Simulation summary

When Hf2Al (P63/mmc) is calculated with RPA@r2SCAN, the formation enthalpy is -0.3 eV atom⁻¹.

We ran r²SCAN on ordered ZrPtGe0.5Si0.5 (#160) and found that its formation enthalpy is -1.1 eV atom⁻¹.

We ran optB88-vdW on Ti3HfCN3 (#123) (remark: doubtful: it includes the strain energy of another functional's geometry) and found that its formation enthalpy is -1.7 eV atom⁻¹.

We ran GGA-PBEsol on Mg2YSi2 (#139) and found that its formation enthalpy is -0.4 eV atom⁻¹.

When SrNa2SiSSe3 (#8) is calculated with MACE-MPA-0 (machine-learned potential), the formation enthalpy is -1.2 eV atom⁻¹.

When ordered Sn0.5Ge0.5Se2 (#12) is calculated with PET-OMAD-S+D3(BJ) (machine-learned potential) (remark: doubtful: it relaxed to a cell whose proportions differ from the given one's by over 8%), the formation enthalpy is -0.3 eV atom⁻¹.

When Y2PtAl (Amm2) is calculated with PET-MAD-S 1.6 (machine-learned potential), the formation enthalpy is -0.9 eV atom⁻¹.

When Y3RhAl3Ge2 (#189) is calculated with r²SCAN, the formation enthalpy is -1.0 eV atom⁻¹.

When Sr2ZrO3F2 (#129) is calculated with BLYP (remark: doubtful: it includes the strain energy of another functional's geometry), the formation enthalpy is -3.6 eV atom⁻¹.

When SnZrI5Cl (P1) is calculated with PET-OMAD-S (machine-learned potential), the formation enthalpy is -1.0 eV atom⁻¹.

When ordered CsNi2Se1.5S0.5 (#38) is calculated with HSE (remark: doubtful: it relaxed to a cell whose proportions differ from the given one's by over 8%), the formation enthalpy is -0.6 eV atom⁻¹.

When Fr2LuAgBr6 (#225) is calculated with r²SCAN, the formation enthalpy is -1.9 eV atom⁻¹.